Calculated properties

Q: What does rev-vdW-DF2 give for CH3O adsorbed on Ir(111) precovered with 7.8 CO per nm² (1.03 nm² cell) (remark: the layer rearranges into a higher form than its reference, and a lower one may exist)?
A: The q_ads (Bader) is -0.37 e, the change in work function due to adsorption is -0.29 eV and the highest harmonic wavenumber of the adsorbate is 3015 cm-1.